DFT results

CuAgAl (space group I4mm, #107) by r²SCAN => elastic constant (C11) 143 GPa, elastic constant (C12) 134 GPa, elastic constant (C13) 105 GPa, elastic constant (C33) 166 GPa, elastic constant (C44) 83.7 GPa, elastic constant (C66) 87.3 GPa
Ba3Ca2Si2N6 (space group C2/c, #15) by r²SCAN => elastic constant (C46) -5.3 GPa
Na3Th(PO4)(P2O7) (space group P-1, #2) by r²SCAN => elastic constant (C11) 123 GPa, elastic constant (C12) 43.2 GPa, elastic constant (C13) 71.8 GPa, elastic constant (C22) 104 GPa, elastic constant (C23) 38.2 GPa, elastic constant (C33) 102 GPa
IrPCl2 (space group P3m1, #156) by r2SCAN+rVV10 => elastic constant (C11) 138 GPa, elastic constant (C12) 46.2 GPa, elastic constant (C13) 15.2 GPa, elastic constant (C33) 45.9 GPa, elastic constant (C44) 7.4 GPa, elastic constant (C14) -3.5 GPa
Sr2Pt4AuIn3 (space group P-4m2, #115) by r²SCAN => elastic constant (C11) 108 GPa, elastic constant (C12) 73.3 GPa, elastic constant (C13) 89.9 GPa, elastic constant (C33) 141 GPa, elastic constant (C44) 20.6 GPa, elastic constant (C66) 28.8 GPa
V2MoTe6 (space group C2/m, #12) by r2SCAN+rVV10 => elastic constant (C11) 43.6 GPa, elastic constant (C12) 12.0 GPa, elastic constant (C13) 26.9 GPa, elastic constant (C22) 102 GPa, elastic constant (C23) 14.0 GPa, elastic constant (C33) 59.1 GPa
Fe(SeO4)F (space group P-1, #2) by r2SCAN+U => elastic constant (C45) -11.5 GPa, elastic constant (C46) -6.9 GPa, elastic constant (C56) 4.9 GPa
CsBi2Br7 (space group P-1) by r2SCAN+rVV10 => elastic constant (C24) 0.6 GPa, elastic constant (C25) -0.5 GPa, elastic constant (C26) -1.1 GPa, elastic constant (C34) 0.8 GPa, elastic constant (C35) -1.0 GPa, elastic constant (C36) -0.9 GPa
gamma-BiB3O6 (space group P21/c) by r²SCAN => elastic constant (C46) 3.6 GPa
langasite-type La3Zn3Ge2SbO14 by r²SCAN => elastic constant (C11) 154 GPa, elastic constant (C12) 89.7 GPa, elastic constant (C13) 92.2 GPa, elastic constant (C33) 229 GPa, elastic constant (C44) 40.6 GPa, elastic constant (C14) 5.2 GPa
TiSe2 (space group R-3m, #166) by r2SCAN+rVV10 (remark: elastically unstable) => elastic constant (C11) 107 GPa, elastic constant (C12) 23.2 GPa, elastic constant (C13) 7.3 GPa, elastic constant (C33) 31.1 GPa, elastic constant (C44) -6.1 GPa, elastic constant (C14) 0.8 GPa
YInMo2O8 (space group P-3m1, #164) by r2SCAN+U => elastic constant (C11) 72.6 GPa, elastic constant (C12) 38.2 GPa, elastic constant (C13) 18.6 GPa, elastic constant (C33) 37.1 GPa, elastic constant (C44) 10.1 GPa, elastic constant (C14) -2.4 GPa
La2Zn4Ga3Sn (space group P-4m2, #115) by r²SCAN => elastic constant (C11) 120 GPa, elastic constant (C12) 40.0 GPa, elastic constant (C13) 61.8 GPa, elastic constant (C33) 115 GPa, elastic constant (C66) 46.1 GPa
HfTe3 (space group P2_1/m, #11) by r2SCAN+rVV10 => elastic constant (C44) 19.3 GPa, elastic constant (C55) 8.0 GPa, elastic constant (C66) 13.9 GPa, elastic constant (C15) -2.4 GPa, elastic constant (C25) 0.1 GPa, elastic constant (C35) 0.3 GPa
Ba3Mg2Sb4 (space group C2/m) by r2SCAN+rVV10 => elastic constant (C44) 26.7 GPa, elastic constant (C55) 24.6 GPa, elastic constant (C66) 19.8 GPa, elastic constant (C15) 4.3 GPa, elastic constant (C25) -2.4 GPa, elastic constant (C35) 3.5 GPa
Ca3Ga2Ge2 (space group Immm, #71) by r²SCAN => elastic constant (C11) 139 GPa, elastic constant (C12) 17.4 GPa, elastic constant (C13) 25.4 GPa, elastic constant (C22) 91.6 GPa, elastic constant (C23) 23.2 GPa, elastic constant (C33) 120 GPa